Simulation summary

1. trimethylindium (TMIn) adsorbed on a bare Ti(0001) slab, adsorbed as the whole molecule, 0.84 per square nanometre: r2SCAN+rVV10 (remark: partly dissociated, with a bond stretched by over 18%; may include a change of the slab's magnetic state; the slab's magnetism is unchecked; the slab's magnetism is probably much exaggerated; at best metastable, as a reacted form is lower in r2SCAN+rVV10; some Bader basins are ill defined) net Bader charge of the adsorbate -1.20 e
2. Gd-doped monoclinic HfO$_{2}$ (P21/c) with Gd on 6.25% of cation sites and charge-compensating vacancies on 1.56% of O sites, epitaxial constraint: polar phase (001), biaxial strain +1%, orientation of lowest energy for this phase, 1 SQS, Hf$_{30}$Gd$_{2}$O$_{63}$: r2SCAN+rVV10 Z*(Gd), mean 3.93 e, Z*(Hf), mean 5.10 e, Z*(O), mean -2.55 e
3. Mn substituting for Co at the coincidence interface of Si-terminated CoSi2(111) with β-Si3N4(0001), one solute atom per 0.49 nm², matched at 4:1 surface cells, rotated by 0°, Si3N4 strained by -1.2% and -1.2%: RPBE (remark: the same calculation in r2SCAN missed its lab check; an idealized interface, with no sites tried inside the Si3N4; the fracture surfaces are metastable) Rice-Wang strengthening energy per solute atom (positive = strengthening, negative = embrittling), solute remaining on the CoSi$_{2}$ surface 0.24 eV
4. amorphous In-Ga-Zn oxide (In:Ga:Zn = 3:1:2), In atom (bonded to 6 O; 3.35 Å from the defect) at interstitial H (charge +1; as a hydroxyl; nearest metals Zn at 2.2 Å, Ga at 2.5 Å, In at 2.6 Å, In at 2.9 Å and In at 2.9 Å): r2SCAN (remark: not checked against measurements; a learned potential made the glass; without the cell's charged background, about 0.2 eV higher per unit of positive charge; with the core hole its sign may differ) initial-state indium 1s core-electron binding energy minus its mean value in the film without defects 0.10 eV, initial-state ΔBE(In 1s) vs. the same atom without the defect 0.04 eV
5. gas-phase dissociation Hf(OEt)4 → Hf(OEt)3 + OEt: PBE0-D3(BJ)//ωB97X-D3(BJ) (remark: not checked against measurements; a structure keeps a stray imaginary mode) BDE at 0 K 4.85 eV
6. iridium monosilicide in Pnma, C interstitial, ground-state configuration, C adjacent to 3 Ir and 2 Si: r2SCAN lowest of the three local vibrational mode energies of C (host atoms fixed) 47 meV, intermediate ħω of the three localized C modes in a rigid host lattice 68 meV, ħω_max of the three C modes (fixed host) 103 meV
7. AlEt3 adsorbed on dried amorphous SiO2, with strained, exposed Si and 1.4 free OH per nm², coverage 0.69 per nm², reacted: split into AlC4H10 (on O) and C2H5 (on Si), 1 Al-C bond opened: r2SCAN+rVV10 (remark: this method missed its lab check; one small patch, and a learned potential made the glass; counts from the monomer, though the vapour can be largely dimers; the surface is metastable, as it has a lower form; other products may be lower) adsorption energy with surface reaction, referenced to the gas-phase molecule (exothermic negative) -4.01 eV
8. Al3Sc in Pm-3m, Ag on Al's site: PBEsol (remark: not checked against measurements) relative formation energy of Ag (most stable site = 0) under extreme Al-rich conditions, at which a native defect forms at no energy cost 0.00 eV, relative formation energy of Ag (most stable site = 0) under extreme Sc-rich conditions, at which a native defect forms at no energy cost 0.00 eV, formation energy relative to the most stable Ag site, at the midpoint of the chemical potential range 0.00 eV
9. the reaction CHNH2* → NH2* + CH* on W(110): harmonic transition-state theory on r2SCAN+rVV10//rev-vdW-DF2 (remark: the same calculation in rev-vdW-DF2 missed its lab check on barriers) log10 of the forward rate constant in s⁻¹ at 200 °C 8.7, log10 of the forward rate constant in s⁻¹ at 300 °C 9.5, log10 of the forward rate constant in s⁻¹ at 400 °C 10.1, log10 of the backward rate constant in site⁻¹ s⁻¹ at 300 °C and unit coverages -6.1
10. a single Cu adatom on one layer of pseudomorphic Re on Ru(0001): transition-state theory on RPBE with r2SCAN+rVV10's prefactor (remark: not checked against measurements; the added element's arrangement is assumed) per-path rate constant for hopping in the lowest-barrier direction at 25 °C 2e+10 s⁻¹, per-path rate constant for hopping in the lowest-barrier direction at 100 °C 5.1e+10 s⁻¹
11. sinoite (disilicon dinitride oxide), substitutional Fe on the Si site: HSE06 (remark: this method missed its lab check on levels) luminescence band width at room temperature for capture of a hole by the defect with charge -2 0.70 eV
12. the fourth transition state in the aqueous cleavage of the Si-O bond of SiF3-OSiH3 (a cluster model of SiO2) by H3PO4, 3 further explicit waters, etchant at 1 mol/L, associative path; at this point: Si-O breaks and H transfer: B3LYP-D4/C-PCM r(Si–O_leaving) 2.944 angstrom, imag. freq. (abs. value) 65 cm⁻¹
13. clean NiAl(110), C atom (in C4F4; bonded to F and 2 C) of reacted hexafluorobutadiene (split into 2 × F (on Al) and C4F4 (on Al and Ni)), adsorption density 1.08 nm⁻²: RPBE ΔSCF on r2SCAN+rVV10 geometries (remark: not checked against measurements; other products may be lower) core-level C 1s binding-energy shift (relative to C bonded to 2 C and F in gaseous C4F6, after adding the adsorbate-free surface's work function) -3.27 eV
14. gas-phase ion-pair formation e⁻ + As(OMe)2 → As(OMe)⁻ + OCH3⁺ (rearranged) + e⁻: ωB97M-V//ωB97X-D3(BJ) (remark: not checked against measurements) E$_{th}$ (thermochemical, 0 K) 9.29 eV
15. W substituting for one Ru atom at a depth of 4.3 Å in Al-terminated RuAl(100): r2SCAN+rVV10 on rescaled rev-vdW-DF2 geometries (remark: the same calculation in rev-vdW-DF2 missed its lab check on pure metals) E$_{sub}$ (W replacing Ru, solid W and Ru as references) 1.32 eV
16. pentatungsten trisilicide in I4/mcm, exactly stoichiometric: PBEsol + transition-state theory with r2SCAN vibrations (remark: the same calculation in r2SCAN missed its lab check on diffusion in compounds; leaves out a mechanism that could be faster; a lower path may exist) E$_{a}$(D$_{f}$.u., ∥ c, 300 °C) for net transport of whole formula units, non-tracer 3.38 eV, common logarithm of the c-axis net-transport diffusivity (not the tracer value) of whole formula units in cm²/s at 100 °C -46.6, common logarithm of the c-axis net-transport diffusivity (not the tracer value) of whole formula units in cm²/s at 300 °C -30.7, common logarithm of the c-axis net-transport diffusivity (not the tracer value) of whole formula units in cm²/s at 400 °C -26.3
17. nitrided Ge(001)/GeO$_{2}$ stack, Ge atom (bonded to 1 N at 1.85 Å and 3 Ge at 2.41 to 2.48 Å; 1.2 Å into the Ge from the interface) in a stack: PBEsol ΔSCF on HSE06 geometries (remark: atoms' shifts narrowly missed their lab check; one small model of the interface) Ge 2p CLS vs. mean BE inside the Ge 0.04 eV, Ge 2p binding energy shift without final-state screening, measured from the average line inside the germanium -0.17 eV, screening contribution to the Ge 2p binding energy shift relative to the average in the interior of the Ge layer 0.21 eV
18. the gas-phase dissociative ionization e⁻ + Ti(NH2)(NMe2)2 → Ti(NH2)(NMe2)⁺ + NMe2 + 2 e⁻: r2SCAN-D4//ωB97X-D3(BJ) (remark: not checked against measurements) E$_{th}$ (thermochemical, 0 K) 9.49 eV
19. BaNiSn$_{3}$ in I4mm, r2SCAN-relaxed structure: r2SCAN + Boltzmann transport with a constant relaxation time (remark: this method missed its lab check on Hall coefficients for a constant mean free path) ordinary Hall coefficient R$_{0}$ at 295 K in a weak field parallel to a (negative for electron-like carriers) 3.66 ×10⁻¹⁰ m³/C, normal Hall coefficient at 295 K in a weak magnetic field parallel to c (negative for n-type conduction) 4.59 ×10⁻¹⁰ m³/C, directionally averaged low-field Hall coefficient R$_{0}$ at T = 295 K 3.97 ×10⁻¹⁰ m³/C
20. amorphous InGaZnO4 of low density (4.75 g/cm³), In atom (bonded to 4 O; to 5 O without the defect; 2.86 Å from the defect) at an O vacancy (charge +2; the missing O was bonded to 2 In and 1 Zn; nearest metals Zn at 2.4 Å, Zn at 2.8 Å, In at 2.9 Å, Ga at 3.9 Å and Zn at 4.0 Å): r2SCAN (remark: such values missed their lab check, which had only other elements; a learned potential made the glass; includes a lasting rearrangement of the glass; the sign means little, as η is near 1) ¹¹⁵In C_Q 249 MHz, asymmetry parameter of the nuclear quadrupole interaction 0.95
21. substitutional S at the Al site 2.2 Å below the Al/Ir-terminated IrAl(110) surface: rev-vdW-DF2 (remark: this method missed its lab check on pure metals) reaction energy for substituting S for Al, consuming H$_{2}$S(g) and releasing H$_{2}$(g) and Al(s) 3.29 eV, solute segregation energy (zero at the corresponding site 4.4 Å deep, negative where this site is more stable) -0.78 eV
22. conversion of H$_{2}$O$_{2}$ and Si(OH)(OSiH$_{3}$)$_{3}$ to Si(OH)(OOH)(OSiH$_{3}$)$_{2}$ and SiH$_{3}$(OH) in an aqueous medium, non-ionized species at 1 mol·L⁻¹ in pure water, solvent not modeled explicitly: PBE0-D3(BJ)/SMD//B3LYP-D4 (remark: checked against only a few measurements) Gibbs free energy of reaction at 25 °C 32.4 kJ mol⁻¹
23. O vacancy near the interface of HfO$_{2}$/SiO$_{2}$ on the (001) surface of Si, 1.1 Å deep in amorphous HfO$_{2}$ from its first interface with SiO$_{2}$, interface 2, site bonded to 3 Hf: HSE06 (remark: one site in one model) total spin magnetic moment (q = +1) 1 μ_B, nearest Hf–Hf spacing across the vacancy for q = +1 3.40 angstrom, highest Hirshfeld atomic spin density, on Hf, q = +1 0.28 μ_B
24. aqueous Si-Si bond oxidation by H$_{2}$O$_{2}$ with added HF in the Si(OH)$_{3}$-SiH$_{3}$ cluster used to model silicon, nonconcerted oxidation, 3 additional explicit H₂O, 1 M preformed etchant complex: r2SCAN-D4/SMD//B3LYP-D4 (remark: this method missed its lab check) G$_{rel}$ of the reactant complex (RC) at 25 °C, with the infinitely separated reactants set to zero 7.4 kJ mol⁻¹, relative Gibbs energy of TS1 (Si-O bond forming and H transfer, 25 °C, separated reactants taken as zero) 54.5 kJ mol⁻¹, free energy of the adduct intermediate relative to the isolated reactants at 25 °C 49.5 kJ mol⁻¹, G(TS2) − G(separated reactants) at 25 °C (TS2: Si–O formation, Si–Si and O–O cleavage, 2 H transfers) 45.6 kJ mol⁻¹, relative Gibbs energy of the post-reaction complex (25 °C, separated reactants as zero) -535.9 kJ mol⁻¹
25. one Sb atom on a free-standing 1H-WSe$_{2}$ sheet with an isolated W vacancy: HSE06+rVV10 on r2SCAN+rVV10 geometries (remark: not checked against measurements; assumes that the spin changes freely; leaving the opening costs more) energy barrier for passing through the monolayer from its lowest-energy site 2.79 eV
26. O-site vacancy in 1:1 In:Ga amorphous oxide (cation atomic ratio), 180-atom cell, configuration 8: HSE06 (relaxed in HSE06) + transition-state theory with r2SCAN prefactors (remark: a learned potential made the glass; not checked against measurements) E$_{a}$(D) of the defect (q = +2, 100–400 °C) 1.61 eV, log₁₀(D₀ / cm² s⁻¹) for charge state +2, 100–400 °C -1.6
27. substitutional Re on the Ta site in amorphous Ta$_{2}$N, averaged over the different sites: r2SCAN (remark: not checked against measurements; a learned potential made the glass; sites were chosen for an easy hop of the host's atom) dopant–vacancy pair binding energy, adjacent Ta vacancy, positive if attractive -0.11 eV, E$_{m}$ (hop into adjacent Ta vacancy) 0.53 eV, vacancy-mechanism activation energy referenced to Ta self-diffusion, ΔE$_{m}$ − E$_{b}$ with E$_{b}$ positive for attraction -0.03 eV
28. gas-phase dissociative electron attachment e⁻ + InMe2(NHMe) → InMe2⁻ + NHMe: PBE0-D3(BJ)//ωB97X-D3(BJ) (remark: not checked against measurements) E$_{th}$ (thermochemical, 0 K) 1.63 eV
29. amorphous In-Zn-O with In:Zn = 1:3, O atom (bonded to 1 In and 3 Zn; 2.51 Å from the defect) at an O vacancy holding two H (charge 0; as two H on metals; the missing O was bonded to 3 In and 1 Zn; nearest metals In at 2.1 Å, Zn at 2.1 Å, In at 2.2 Å, In at 2.6 Å and Zn at 2.9 Å): LAK on r2SCAN geometries (remark: such values missed their lab check; a learned potential made the glass) C_Q(¹⁷O) 3.75 MHz
30. bare Ag(111), ordered monolayer of the phosphonic acid C10H6F17O3P (R-PO(OH)2 → RPO3H* + ½ H2, R = 1H,1H,2H,2H-perfluorodecyl), 2.78 molecules per nm², 1 per cell: optB88-vdW on rev-vdW-DF2 geometries (remark: not checked against measurements) ΔE$_{rxn}$ per molecule (vs uncoated surface + gas, negative if favourable) -2.32 eV
31. free pair of neutral phosphorus and tellurium atoms, most stable electronic state found, E = 0 for the dissociated atoms: scalar-relativistic PBE0 (remark: not checked against measurements) interatomic potential energy U(r) at r = 0.6 Å 856.9 eV, interatomic potential energy U(r) at r = 0.7 Å 517.7 eV, interatomic potential energy U(r) at r = 0.8 Å 317.4 eV, interatomic potential energy U(r) at r = 0.9 Å 202.2 eV, interatomic potential energy U(r) at r = 1 Å 133.7 eV, interatomic potential energy U(r) at r = 1.1 Å 90.40 eV
32. a-C:H with 36 at.% H (modeled as C$_{96}$H$_{54}$), one N2 molecule, bottleneck in one amorphous cell, ringed by 17 C atoms, centred 1.58 Å from the closest atom of the unperturbed matrix, shortest contact d(N–H) = 2.01 Å: r2SCAN+rVV10 (remark: not checked against measurements; the glass is a bond-switching model; for the intact gas, which may also react with the glass) activation energy for permeation, from the gas phase to the top of the easiest path through the glass 1.99 eV, overall diffusion barrier along the optimal minimum-energy path (MEP) through the glass, referenced to the lowest-energy site 2.12 eV, change in the permeation barrier due to zero-point motion 0.06 eV